First-principles data

## Ba2ScAsS2O4 in I4/mmm
PBEsol results
remark: doubtful
conduction-band effective mass: 0.53 m_e

## Sc3AuIn2Al3 in P-62m
PET-OMAD-S (machine-learned potential) results
softest optical mode frequency at q = 0 (negative if unstable): 79.25 1/cm

## Mg2Sn2Se3Te in Cm, No. 8, lattice parameters set to Mg2Pb2Se3Te values
HSE06 results
computed E_g^dir: 1.162 eV

## RbMgSb in P4/nmm, No. 129
PBEsol results
remark: doubtful
mean electronic dielectric constant ε_∞: 7.703
mean long-wavelength refractive index: 2.775

## LaIrNi in Imma, No. 74
PBEsol+DMFT results
largest screened d-shell local moment in the paramagnetic phase: 0.087 μB
maximum equal-time d-shell moment: 1.045 μB
QP mass enhancement: 1.245

## lithium niobite (LiNbO2) in P6_3/mmc, No. 194
HSE06 results
computed band gap E_g: 2.43 eV

## K2PdS2 in Immm
r2SCAN results
softest optical mode frequency at q = 0 (negative if unstable): 88.29 1/cm
mean electronic dielectric constant ε_∞: 5.171
mean long-wavelength refractive index: 2.274

## Fe2CrCSn in P4/mmm, No. 123, +3% [001] uniaxial strain, lateral dimensions fixed
PBEsol+DMFT results
largest screened d-shell local moment in the paramagnetic phase: 1.349 μB
maximum equal-time d-shell moment: 2.409 μB
QP mass enhancement: 3.412

## InPS3Se in P1, No. 1, -1.5% uniaxial strain parallel to [001]
PBEsol results
V/N: 24.6 Å³ per atom

## CaSiTeO6 in P-6c2
r2SCAN results
V/N: 11.9 Å³ per atom

## CaGa2B2O7 in R32, No. 155, at 2 GPa
HISS results
computed E_g^dir: 6.940 eV

## chalcopyrite silver gallium telluride
HLE16 results
computed band gap E_g: 1.00 eV
expt.: band gap 1.31 eV (chalcopyrite, 300 K, direct)